First-principles data

trigonal ScSbGe2Se5 [P3m1, #156] / hybrid DFT (HSE06) (remark: doubtful: it includes the strain energy of another functional's geometry) / energy of mixing ΔE_mix (reference states: Sc2Ge2Se5 and Sb2Ge2Se5, both in space group P-3m1): -10.97 meV per atom